{"compound": "ZnCo₂O₄", "space_group": "Fd-3m", "system": "temperature: 300", "method": "Boltzmann equation in r2SCAN+U", "mean lattice thermal conductivity in r2SCAN+U at 300 K [W/(m K)]": 61.5, "lattice thermal conductivity in its worst direction at 300 K by the Boltzmann equation in r2SCAN+U [W/(m K)]": 61.52, "ratio of the best direction's lattice thermal conductivity to the worst's at 300 K by the Boltzmann equation in r2SCAN+U": 1.00, "mean width of the phonons, as a share of their frequency, at 300 K by the Boltzmann equation in r2SCAN+U [%]": 0.31, "share of the lattice thermal conductivity that is tunnelling between modes at 300 K by the Boltzmann equation in r2SCAN+U [%]": 1.14}
{"compound": "Pt₂TiO₆", "space_group": "P4₂/mnm", "system": "temperature: 300", "method": "Boltzmann equation in r2SCAN+U", "mean lattice thermal conductivity in r2SCAN+U at 300 K [W/(m K)]": 30.0, "lattice thermal conductivity in its worst direction at 300 K by the Boltzmann equation in r2SCAN+U [W/(m K)]": 26.74, "ratio of the best direction's lattice thermal conductivity to the worst's at 300 K by the Boltzmann equation in r2SCAN+U": 1.37, "mean width of the phonons, as a share of their frequency, at 300 K by the Boltzmann equation in r2SCAN+U [%]": 0.76, "share of the lattice thermal conductivity that is tunnelling between modes at 300 K by the Boltzmann equation in r2SCAN+U [%]": 1.13}
{"compound": "MgNiO₂", "space_group": "R-3m", "system": "temperature: 300", "method": "Boltzmann equation in r2SCAN+U", "remark": "without scattering by spins", "mean lattice thermal conductivity in r2SCAN+U at 300 K [W/(m K)]": 25.2, "lattice thermal conductivity in its worst direction at 300 K by the Boltzmann equation in r2SCAN+U [W/(m K)]": 21.83, "ratio of the best direction's lattice thermal conductivity to the worst's at 300 K by the Boltzmann equation in r2SCAN+U": 1.23}
{"compound": "NiMnCr₂O₆", "space_group": "R3", "system": "temperature: 300", "method": "Boltzmann equation in r2SCAN+U", "remark": "without scattering by spins", "mean lattice thermal conductivity in r2SCAN+U at 300 K [W/(m K)]": 26.6, "lattice thermal conductivity in its worst direction at 300 K by the Boltzmann equation in r2SCAN+U [W/(m K)]": 25.94, "ratio of the best direction's lattice thermal conductivity to the worst's at 300 K by the Boltzmann equation in r2SCAN+U": 1.07}
{"compound": "MgNi₂O₄", "space_group": "P2/m", "system": "temperature: 300", "method": "Boltzmann equation in r2SCAN+U", "remark": "without scattering by spins", "mean lattice thermal conductivity in r2SCAN+U at 300 K [W/(m K)]": 24.1, "lattice thermal conductivity in its worst direction at 300 K by the Boltzmann equation in r2SCAN+U [W/(m K)]": 15.04, "ratio of the best direction's lattice thermal conductivity to the worst's at 300 K by the Boltzmann equation in r2SCAN+U": 2.45}
{"compound": "Cu₂TiTa₃O₁₁", "space_group": "Cc", "system": "temperature: 300", "method": "Boltzmann equation in r2SCAN+U", "remark": "without scattering by spins", "mean lattice thermal conductivity in r2SCAN+U at 300 K [W/(m K)]": 1.95}
{"compound": "Ba₃Ni₂O₆", "space_group": "R-3c", "system": "temperature: 300", "method": "Boltzmann equation in r2SCAN+U", "remark": "without scattering by spins", "mean lattice thermal conductivity in r2SCAN+U at 300 K [W/(m K)]": 3.18, "lattice thermal conductivity in its worst direction at 300 K by the Boltzmann equation in r2SCAN+U [W/(m K)]": 3.11, "ratio of the best direction's lattice thermal conductivity to the worst's at 300 K by the Boltzmann equation in r2SCAN+U": 1.06}
{"compound": "LiMgCr(PO₄)₂", "space_group": "Cm", "system": "temperature: 300", "method": "Boltzmann equation in r2SCAN+U", "remark": "without scattering by spins", "mean lattice thermal conductivity in r2SCAN+U at 300 K [W/(m K)]": 9.50, "lattice thermal conductivity in its worst direction at 300 K by the Boltzmann equation in r2SCAN+U [W/(m K)]": 6.39, "ratio of the best direction's lattice thermal conductivity to the worst's at 300 K by the Boltzmann equation in r2SCAN+U": 1.77}
{"compound": "Mg₄VO₅", "space_group": "R-3m", "system": "temperature: 300", "method": "Boltzmann equation in r2SCAN+U", "remark": "without scattering by spins", "mean lattice thermal conductivity in r2SCAN+U at 300 K [W/(m K)]": 26.9, "lattice thermal conductivity in its worst direction at 300 K by the Boltzmann equation in r2SCAN+U [W/(m K)]": 18.82, "ratio of the best direction's lattice thermal conductivity to the worst's at 300 K by the Boltzmann equation in r2SCAN+U": 1.64}
{"compound": "WBO₄", "space_group": "I4₁/amd", "system": "temperature: 300", "method": "Boltzmann equation in r2SCAN+U", "remark": "without scattering by spins", "mean lattice thermal conductivity in r2SCAN+U at 300 K [W/(m K)]": 45.6, "lattice thermal conductivity in its worst direction at 300 K by the Boltzmann equation in r2SCAN+U [W/(m K)]": 39.42, "ratio of the best direction's lattice thermal conductivity to the worst's at 300 K by the Boltzmann equation in r2SCAN+U": 1.47}
{"compound": "AlCr(BO3)2", "space_group": "R-3", "system": "temperature: 300", "method": "Boltzmann equation in r2SCAN+U", "remark": "without scattering by spins", "mean lattice thermal conductivity in r2SCAN+U at 300 K [W/(m K)]": 41.1, "lattice thermal conductivity in its worst direction at 300 K by the Boltzmann equation in r2SCAN+U [W/(m K)]": 37.09, "ratio of the best direction's lattice thermal conductivity to the worst's at 300 K by the Boltzmann equation in r2SCAN+U": 1.16}
{"compound": "CuZnVO₄", "space_group": "R3", "system": "temperature: 300", "method": "Boltzmann equation in r2SCAN+U", "mean lattice thermal conductivity in r2SCAN+U at 300 K [W/(m K)]": 1.02, "lattice thermal conductivity in its worst direction at 300 K by the Boltzmann equation in r2SCAN+U [W/(m K)]": 0.90, "ratio of the best direction's lattice thermal conductivity to the worst's at 300 K by the Boltzmann equation in r2SCAN+U": 1.40, "mean width of the phonons, as a share of their frequency, at 300 K by the Boltzmann equation in r2SCAN+U [%]": 5.66, "share of the lattice thermal conductivity that is tunnelling between modes at 300 K by the Boltzmann equation in r2SCAN+U [%]": 40.05}
{"compound": "CuPtO₂", "space_group": "Pmna", "system": "temperature: 300", "method": "Boltzmann equation in r2SCAN+U", "remark": "without scattering by spins", "mean lattice thermal conductivity in r2SCAN+U at 300 K [W/(m K)]": 51.6, "lattice thermal conductivity in its worst direction at 300 K by the Boltzmann equation in r2SCAN+U [W/(m K)]": 42.18, "ratio of the best direction's lattice thermal conductivity to the worst's at 300 K by the Boltzmann equation in r2SCAN+U": 1.37}
{"compound": "La7ScMo6O30", "space_group": "R-3", "system": "temperature: 300", "method": "Boltzmann equation in r2SCAN+U", "mean lattice thermal conductivity in r2SCAN+U at 300 K [W/(m K)]": 1.87, "lattice thermal conductivity in its worst direction at 300 K by the Boltzmann equation in r2SCAN+U [W/(m K)]": 1.68, "ratio of the best direction's lattice thermal conductivity to the worst's at 300 K by the Boltzmann equation in r2SCAN+U": 1.33, "mean width of the phonons, as a share of their frequency, in r2SCAN+U at 300 K [%]": 3.0, "share of the lattice thermal conductivity that is tunnelling between modes at 300 K by the Boltzmann equation in r2SCAN+U [%]": 28.12}